crystal	system	theory	remark	lowest-formation-energy charge state, EF at VBM of β-Ga2O3 [e]	stable charge with the Fermi level at the CBM of β-Ga2O3 [e]
oxygen vacancy near the a-SiO2/β-Ga2O3(-201) interface	3.8 Å into β-Ga2O3 from interface 2, site bonded to 3 Ga	DFT-HSE06	one site in one model; shallow levels aren't counted	2	0.00